DFT results

formula & theory & remark & segregation energy (from the like site 4.3 Å deep, negative if this site is favored) [eV] \\
\hline
substitutional Rh at the Co site 0.9 Å below the Co/Si-terminated CoSi(100) surface & rev-vdW-DF2 & this method missed its lab check on pure metals & -0.42 \\